First-principles data

The (110) surface plane of Ni3PtFe3Mn [P4mm] (9.2 Å thick film) was studied in hybrid DFT (HSE06) (remark: doubtful: it includes the strain energy of another functional's geometry), where its surface energy equals 1.89 J/m².
The (110) surface plane of neptunium monotelluride [Pm-3m] (13.1 Å thick film) was studied in DFT (PBEsol), where its surface energy equals 0.78 J/m².